monoclinic MnBr4 (P2/c)
functional: r2SCAN
average spin moment ms per Mn site including the moments it induces: 3 Bohr magnetons

monoclinic Sr3BiMnO6 (P21/c)
functional: r2SCAN
average spin moment ms per Mn site including the moments it induces: 3.86 Bohr magnetons

rhombohedral Li2BiIrO6 (R3)
functional: r2SCAN
average spin moment ms per Ir site including the moments it induces: 1.99 Bohr magnetons

orthorhombic V2MoZn (Cmmm)
functional: r2SCAN
remark: With all its spins parallel, the crystal lies 34 meV per spin above this order in r2SCAN, which is far less than in the model. So its spins don't follow the model, and none of these values can be relied on
average spin moment ms per V site including the moments it induces: 1.36 Bohr magnetons

TiAl (Pmma)
functional: r2SCAN
average spin moment ms per Ti site including the moments it induces: 0.86 Bohr magnetons

tetragonal YTiAu4 (P4/mmm)
functional: r2SCAN
average spin moment ms per Ti site including the moments it induces: 0.73 Bohr magnetons

TiMnGe (P-62m)
functional: r2SCAN
average spin moment ms per Mn site including the moments it induces: 2.59 Bohr magnetons

layered LiFe(SO4)(OH)
functional: r2SCAN+U
average spin moment ms per Fe site including the moments it induces: 4 Bohr magnetons

bobjonesite (VO(SO4)·3H2O)
functional: r2SCAN+U+rVV10
average spin moment ms per V site including the moments it induces: 1 Bohr magnetons

tetragonal ZnMnSnO4 (P4122)
functional: r2SCAN
average spin moment ms per Mn site including the moments it induces: 4.96 Bohr magnetons

monoclinic Mg(VO)2(PO4)2 (C2)
functional: r2SCAN+U
average spin moment ms per V site including the moments it induces: 1 Bohr magnetons

triclinic InCrF3 (P-1)
functional: r2SCAN+U+rVV10
average spin moment ms per Cr site including the moments it induces: 4 Bohr magnetons